Simulation summary

Compound; Symmetry; Case; Functional; Strain energy [meV per atom]; Uniaxial stress σ (positive in tension) [GPa]
MoW2TiS8; P3m1; -3% [11-20] uniaxial strain; PBE+D3(BJ); 10.94; -6.789